DFT results

near-interface Si dangling bond with three Si back-bonds at Al₂O₃/Si(001), 0.5 Å into the Si from interface 2, the lower (001) face of Si against Al2O3, total charge 0, reaction: Si• + NH3 → Si-NH2 + H / RPBE (remark: one path at one site in one model; the bonds that change differ from those named; the end is hardly a minimum; the products have a lower arrangement; not checked against measurements) / final-state energy, EFS, with the bare neutral dangling bond and NH₃ in the gas phase as the energy zero: 1.26 eV